rhombohedral Rh2PtCoAl4 [R-3m]
functional: DFT-r2SCAN
theoretical density: 8.937 g/cm3
average distance from each atom to its closest neighbor: 2.527 Å
a-axis length: 4.208 Å
unit cell dimension c: 20.64 Å
mean Co-site bond distance (CN = 8): 2.538 Å

hexagonal GaSe (gallium(II) selenide) [P6_3/mmc], relaxed from the NiAs structure type
functional: r²SCAN+D3(BJ)
theoretical density: 6.058 g/cm3
average distance from each atom to its closest neighbor: 2.736 Å
a-axis length: 3.754 Å
unit cell dimension c: 6.679 Å
minimum nearest-neighbour distance for Ga: 2.736 Å
experiment: GaSe (hexagonal, layered): density = 5.03 g/cm³

monoclinic ordered In0.5Al1.5NSb [Cm]
functional: DFT-r2SCAN
theoretical density: 4.773 g/cm3
average distance from each atom to its closest neighbor: 2.163 Å
a-axis length: 15.25 Å
b-axis lattice constant: 3.081 Å
unit cell dimension c: 7.995 Å
∠(a, c) of the conventional cell: 120.1 deg

monoclinic ordered Zr1.5Ti0.5ZnN [Pm]
functional: DFT-r2SCAN
theoretical density: 6.564 g/cm3
average distance from each atom to its closest neighbor: 2.307 Å
a-axis length: 5.523 Å
b-axis lattice constant: 3.247 Å
unit cell dimension c: 7.088 Å
∠(a, c) of the conventional cell: 107.1 deg

monoclinic CaFeS2O8 [C2/m]
functional: DFT-HSE06
theoretical density: 3.097 g/cm3
average distance from each atom to its closest neighbor: 1.588 Å
a-axis length: 8.183 Å
b-axis lattice constant: 5.300 Å
unit cell dimension c: 7.131 Å
∠(a, c) of the conventional cell: 92.59 deg

orthorhombic ordered Ta0.5Nb0.5VAl [Imm2]
functional: DFT-r2SCAN
theoretical density: 7.688 g/cm3
average distance from each atom to its closest neighbor: 2.652 Å
avg. distance from Ta to its 16 NNs: 3.014 Å
avg. distance from Nb to its 16 NNs: 3.014 Å

monoclinic ordered K0.5Na1.5CuAs [Pm]
functional: DFT-HSE06
theoretical density: 3.457 g/cm3
average distance from each atom to its closest neighbor: 2.723 Å
a-axis length: 5.692 Å
b-axis lattice constant: 5.429 Å
unit cell dimension c: 6.146 Å
∠(a, c) of the conventional cell: 103.2 deg

LiYTe2 [R3m]
functional: r²SCAN+D3(BJ)
theoretical density: 4.011 g/cm3
average distance from each atom to its closest neighbor: 2.837 Å
a-axis length: 4.746 Å
unit cell dimension c: 22.35 Å
mean Li-site bond distance (CN = 3): 2.781 Å